DFT (PBE) predicts that a Mg_Zn center in IGZO (InGaZnO4) (R3m, No. 160) (1 in 7) has a unit-cell parameter a of 3.359 angstrom, a length of lattice vector c of 26.04 angstrom, an average bond length at the dopant site (4 nearest neighbors) of 2.018 angstrom and a lattice volume change on a per-atom basis of -0.066 %.

revPBE+D3 gives a freestanding sheet of InSbSeTe2 (R3m, No. 160) (1 layer) (remark: doubtful) an electron affinity (EA) of 4.59 eV.

revPBE predicts that a freestanding sheet of Sn2GeS5Se (remark: doubtful) has a valence band maximum below the vacuum level of 6.41 eV.

HSE06@PBE predicts that an Al2InPAs2(100) slab (I-4m2, No. 119) (8.1 Å film) has a computed band gap E_g of 1.66 eV.

DFT (PBEsol) predicts that a Mg3F2Br4(100) slab (I4/mmm, No. 139) (11.6 Å film) has a valence band maximum below the vacuum level of 7.27 eV.

PBE+D3(BJ) predicts that rubidium bromide (RbBr) (Pm-3m, No. 221) has a computed smallest valence-to-conduction band gap at the same k-point of 4.647 eV. As measured, RbBr (rocksalt, Fm-3m) has a band gap of 7.4 eV.

rSCAN predicts that a neutral Al_Sn center in SnAlN2H (P-6m2, No. 187) (30-atom cell, from the pure elements) (remark: doubtful: it includes the strain energy of another functional's geometry) has a ΔE_f of -0.80 eV.

SevenNet-0 (machine-learned potential) gives an anatase-type zirconium dioxide(110) slab (5.7 Å film) a surface formation energy of 1.32 J/m². In experiments on ZrO2 (phase not stated), the mean surface energy is 0.6 J/m².

HSE06@PBE predicts that a film, in (110) orientation, of mercury sulfide (HgS) (about 12 Å thick, with Se for the outermost S) has a computed smallest valence-to-conduction band gap at the same k-point of 1.034 eV.

HSE06@PBE gives a freestanding sheet of AuLiI4 (P21/c, No. 14) (1 layer) an electron affinity (EA) of 5.13 eV.

optB88-vdW predicts that a B2NP(11-20) slab (R3m, No. 160) (4.4 Å film) has an electron work function of 5.68 eV.

DFT (PBE) predicts that a Nb2TaC3(001) slab (Immm, No. 71) (19.0 Å film) has an electron work function of 3.83 eV.